At the r²SCAN on r²SCAN+rVV10 geometries level, a C atom (bonded to 3 H and Al; one of 2 alike) of intact adsorbed AlMe2Cl on β-Si3N4(0001) with 6.0 F and 6.0 NH per nm² (coverage 0.67 per nm²) shows a ground-state Bader charge of C of -0.76 e, an atoms-in-molecules (AIM) charge on C with the core vacancy present and its charge counted of -1.37 e, a screening electrons gained by the adsorbate with the core hole (Bader count, which overstates charge transfer) of 0.05 and a range of initial-state C 1s core-level shifts among like atoms (max − min) of 0.06 eV.
According to r²SCAN on r²SCAN+rVV10 geometries, a C atom (bonded to 3 H and Si; one of 3 alike) of intact adsorbed SiMe3(NMe2) on bare hexagonal La$_{2}$O$_{3}$(0001) surface (adsorption density 0.83 nm⁻²) (remark: a little less sure, as it converged slowly) has an atoms-in-molecules (AIM) charge on C with the core vacancy present and its charge counted of -1.43 e and a screening electrons gained by the adsorbate with the core hole (Bader count, which overstates charge transfer) of 0.10.